monoclinic BiGaO3 in Cm; HLE17; electron band mass: 0.47 m0
SrCaAgBi in F-43m; HSE06 (remark: doubtful); computed maximum gap around the Fermi energy: 0.616 eV; computed E_LUMO − E_HOMO: 0.616 eV
L12 Pt3Ag in Pm-3m, Ca at the Ag position (Ca_Ag), site fraction 1/8; r2SCAN; lattice parameter along the a axis: 3.981 Å; avg. dopant–NN distance (12 neighbors): 2.840 Å; volumetric strain based on volume per atom: 0.997 %
La2AuSb4 in P-4m2, neutral Au vacancy, 28-atom cell; rSCAN; N(E) within ~0.4 eV of EF: 0.442 states/eV per atom